Mn3Sb in P6_3/mmc by DFT-r2SCAN -> formation energy from the elements -0.03 eV per atom
TiNiSi-type CoMnGe, double counting: fixed, bands: r2scan, kelvin: 600, wavelength: 5000 by r2SCAN+DMFT at 600 K with a fixed double counting -> band gap in the paramagnetic state (DMFT optics) 0.0 eV, DMFT-calculated reflectivity R at λ = 5000 nm 78 %, absorption coefficient at a wavelength of 5000 nm from dynamical mean-field theory 20.2 per μm, optical spectral weight ratio SW_DMFT/SW_band (0.5 eV cutoff) 78 %, solar absorptance αs of a planar surface (DMFT) 44 %, visible light transmittance of a 10 nm metal film (DMFT) 27 %
VRh3O6 in R3 by r2SCAN+U (remark: the magnetic order is undecided) -> largest atomic magnetic moment 1.50 μB, Js 0.22 T, magnetic energy difference ΔE = E_other − EFM (lowest-energy other order) 0.0 meV per magnetic atom
PbSiF6 in P2/c, (010) surface by r2SCAN+rVV10 -> γ_surf 0.49 J m-2
LuAlO3 in P63cm by DFT-r2SCAN -> calculated energy band gap 4.45 eV
Na9RhSi6O18 in R3 by the Bethe-Salpeter equation (on r2SCAN's bands) -> Bethe-Salpeter binding energy Eb of the first singlet exciton 2.150 eV, exciton singlet–triplet splitting 494.0 meV, E(first non-dark singlet) − E(S1) 728 meV
Ba2CaWO6 in R-3 by r2SCAN+U -> magnetic moment per atom 0.00 Bohr magnetons per atom
FeTi4Sb2 in I4/mcm by r2SCAN, from the optical spectrum -> free-carrier plasma energy 1.31 eV
Ca3SrSi8 in P-3m1 by r2SCAN with the coupling to phonons -> electronic specific heat coefficient γ calculated with r2SCAN 5.50 mJ/(mol K²)
alpha-PbO2-type GeO2 by DFT-r2SCAN -> ρ 6.35 g/cm³, formation energy with respect to competing phases 36 meV per atom, E_coh per atom 4.97 eV per atom [experiment: GeO2 (phase not stated): density = 4.25 g/cm³; GeO2 (tetragonal, P42/mnm): cohesive energy = 4.9919 eV per atom (0 K)]
SrCu2SiTe4 in I-42m by r2SCAN+rVV10 -> bulk modulus 40 GPa
NiMg in P4/mmm by DFT-PBEsol -> calculated energy band gap 0.00 eV
HfMnBi2O6 (10-14) surface in R3 by r2SCAN+U -> γ_surf 0.78 J m-2
chalcopyrite CaGeN2 by MPB, on r2SCAN with the gap of HSE06 -> shortest anomalous-dispersion wavelength λ_min of a waveguide 587 nm
AlCuGe2As4 in I-4 by DFT-r2SCAN -> bulk modulus 74 GPa
keatite (SiO2) by DFT-r2SCAN -> electronic contribution to the dielectric constant 2.27, frequency of the lowest Γ-point optical mode 14 cm⁻¹, highest optical phonon frequency for q → 0 including the nonanalytic term 1285 cm⁻¹ [experiment: SiO2 (α-quartz, P3121): electronic permittivity = 2.4]
LiGaSi7P2 in P3m1 by DFT-HSE06 -> magnetic moment per atom 0.00 Bohr magnetons per atom
Sb2O2(SO4) in C2/c, (11-2) surface by DFT-r2SCAN -> γ_surf 0.26 J m-2
LiGaTi2O6 in R3 by r2SCANh -> cell volume per atom 9.8 Å3/atom
YB2C2 in Pbam by DFT-PBEsol -> ρ 4.34 g/cm³, formation energy with respect to competing phases 28 meV per atom, density of states at the Fermi energy 0.19 per eV per atom
Mo3MgTe4I4 in R3m by r2SCAN+rVV10 -> formation energy from the elements -0.42 eV per atom
MgIn5Ga in Pbcm by DFT-r2SCAN -> ratio of the second-largest to the largest principal plasma energy 0.97, planar-surface αs 11 %, T_vis (daylight, 10 nm thick film) 14 %, plasmonic quality factor −ε1/ε2 at 633 nm 2.41, R(633 nm) 89 %, 633 nm reflectivity contrast between light polarizations 3 points
Ti2LaBaO5N in Pmc2_1 by DFT-r2SCAN -> magnetic moment per atom 0.00 Bohr magnetons per atom
VTiO3 (10-14) surface in R-3 by r2SCAN+U -> γ_surf 1.38 J m-2